First-principles data

## Be5SiP2 (space group I-4m2)
r2SCAN+rVV10 results
bulk elastic modulus: 97 GPa

## Al4 B11 Be5 K1 O28 (space group P2)
r²SCAN results
bulk elastic modulus: 203 GPa

## Ti2Fe3Al (space group Cmcm)
r²SCAN results
bulk elastic modulus: 134 GPa

## MoMn2B4 (space group Immm)
r²SCAN results
bulk elastic modulus: 260 GPa

## LiBe2AlO4 (space group R-3m)
r²SCAN results
bulk elastic modulus: 181 GPa

## Be2 Mg1 P2 (space group P-3m1)
r²SCAN results
bulk elastic modulus: 94 GPa

## Fe1 Li1 Mg1 Ni1 O4 (space group I-4m2)
r2SCAN+U results
bulk elastic modulus: 171 GPa

## Mn2Pd3 (space group I4/mmm)
r²SCAN results
bulk elastic modulus: 147 GPa

## Ca1 Mn1 N2 Zn1 (space group P3m1)
r²SCAN results
bulk elastic modulus: 127 GPa

## B6 Mn22 Pd1 (space group Fm-3m)
r²SCAN results
bulk elastic modulus: 105 GPa

## Cr1 Ge2 (space group I4/mcm)
r²SCAN results
bulk elastic modulus: 70 GPa

## Fe1 Pt2 W1 (space group I4/mmm)
r²SCAN results
bulk elastic modulus: 264 GPa

## Mn2Cu3Ga (space group R-3m)
r²SCAN results
bulk elastic modulus: 124 GPa

## Al1 Mo1 O4 V1 (space group Imma)
r2SCAN+U results
bulk elastic modulus: 199 GPa

## diiron nickel tetraoxide (space group Ima2)
r2SCAN+U results
bulk elastic modulus: 190 GPa
expt.: NiFe2O4 (Fd-3m): bulk modulus 198.2 GPa

## B6 Be1 Co1 V2 (space group Amm2)
r²SCAN results
bulk elastic modulus: 271 GPa